Q: What does r²SCAN+rVV10 give for Cd substituting for Nb (site 1 of 2) in NbS3-I in P-1 (1 in 8)?
A: The substitution energy is 3.34 eV.

Q: What does MACE-MPA-0 (machine-learned potential) give for the (100) surface of Ca2Ni2Ga3 in C2/m (4.5 Å film)?
A: The surface energy is 0.77 J/m2.

Task: estimate the TM result for a Cu-for-Co substitution in TaCoAl<sub>5</sub> in P4/mmm, No. 123 (substitution level 1/4).
Answer: density of states within about 0.4 eV of the Fermi level 0.481 states/eV per atom

Q: What does HLE16 give for a (001) film of CaSn2Te3 (about 13 Å thick ({110} on the underlying cubic axes))?
A: The electron affinity is 5.12 eV.

Q: What does PBEsol give for a H-for-O substitution (site 3 of 4) in Ca<sub>3</sub>Mn<sub>2</sub>O<sub>7</sub> in Cmc2<sub>1</sub>, No. 36 (substitution level 1/28) (remark: not the ground state; doubtful: the moment doesn't fit the electron count, so bands are partly filled on this k-mesh)?
A: The net spin moment of the cell is 24.78 μB and the largest spin moment on one atom is 2.679 μB.

Q: What does PBEsol+SOC give for Co2Pt3Ni in P-3m1?
A: The density of states within about 0.4 eV of the Fermi level is 1.220 states/eV per atom, the largest spin moment on one atom is 1.899 μB and the largest orbital moment on one atom, in size is 0.104 μB.

Task: estimate the HSE06 result for a neutral H interstitial in PdTe in R-3m (28-atom cell).
Answer: density of states within about 0.4 eV of the Fermi level 0.401 states/eV per atom

Task: estimate the r2SCAN result for a Sn-for-Ta substitution in tantalum disilicide in P3<sub>1</sub>12, No. 151 (substitution level 1/9).
Answer: substitution energy 5.69 eV

Q: What does vdW-DF3-opt2 give for the (100) facet of Sr<sub>2</sub>Ca<sub>2</sub>SbBiO in I4mm, No. 107 (4.8 Å thick film)?
A: The theoretical band gap is 0.44 eV.

Q: What does HSE06 give for Co<sub>3</sub>Se<sub>4</sub>O<sub>10</sub>Cl<sub>2</sub> in C2/m, No. 12?
A: The theoretical widest gap near the Fermi level is 3.911 eV, the theoretical gap between filled and empty levels is 3.911 eV and the largest spin moment on one atom is 2.728 μB.

Task: estimate the GW (G0W0@HSE06) result for a Se-for-Te substitution (site 1 of 2) in MgCdTe<sub>2</sub> in Pmc2<sub>1</sub>, No. 26 (6.25% Se substitution).
Answer: theoretical widest gap near the Fermi level 2.735 eV and theoretical gap between filled and empty levels 2.735 eV

Q: What does PET-OMAD-S (machine-learned potential) give for lanthanum yttrium sulfide in P2<sub>1</sub>/m, No. 11?
A: The formation energy is -2.05 eV/atom.

Task: estimate the r2SCAN result for the (110) facet of Hf<sub>4</sub>MoPd<sub>3</sub> in P4/mmm, No. 123 (11.5 Å thick film).
Answer: density of states within about 0.2 eV of the Fermi level 0.930 states/eV per atom

Task: estimate the HSE06 result for Ta<sub>2</sub>Ru<sub>2</sub>GaAl in Amm2, No. 38.
Answer: theoretical band gap 0.00 eV

Q: What does r2SCAN give for Fe<sub>2</sub>PtNi in R-3m, No. 166?
A: The net magnetic moment is 1.77 μB/atom.

Task: estimate the WC result for Pb4Cd2TeSSe4 in C2 (remark: doubtful: the gap is so narrow that the bands may be inverted).
Answer: hole mass (harmonic mean over directions) 0.227 m_e

Task: estimate the MACE-MPA-0 (machine-learned potential) result for cadmium metastannate in P2<sub>1</sub>/m, No. 11.
Answer: lowest optical phonon at the zone centre (negative if imaginary) 45.31 cm⁻¹

Q: What does r²SCAN+SOC give for Bi substituting for In (next to 2 Sb and 4 Se) in In2SbSe in P4/mmm (1 in 16) (remark: doubtful: it includes the strain energy of another functional's geometry)?
A: The substitution energy is 0.71 eV.

Task: estimate the PBEsol result for a neutral Mg vacancy in MgZr3C2 in P63/mmc (36-atom cell).
Answer: density of states within about 0.4 eV of the Fermi level 0.545 states/eV per atom

Q: What does rVV10 give for a P-for-As substitution in Sb<sub>4</sub>AsTe<sub>7</sub> in P-3m1, No. 164 (substitution level 1/4)?
A: The lattice constant a is 4.431 Å, the lattice constant c is 23.21 Å, the mean distance from the doped site to its 6 nearest neighbours is 2.965 Å and the change in volume per atom is -0.431 %.

Q: What does PBEsol give for the (010) surface of CrSi2 in Fddd (9.5 Å film)?
A: The theoretical band gap is 0.00 eV.
In the lab, bulk CrSi2 (P6222) shows a band gap of 0.3 eV (approximate value).

Q: What does PET-OMat-S (machine-learned potential) give for HfV<sub>8</sub>Mo<sub>2</sub>W in P3m1, No. 156?
A: The volume is 14.8 Å³/atom.

Q: What does BEEF-vdW give for a (100)-cut slab of YAu (thickness of about 11 Å, with substitution of the outermost Au by Co)?
A: The net magnetic moment is 0.13 μB/atom.

Task: estimate the HSE06 result for the (100) surface of Sc2PdSi2 in P4/mbm (9.5 Å film).
Answer: density of states within about 0.2 eV of the Fermi level 0.451 states/eV per atom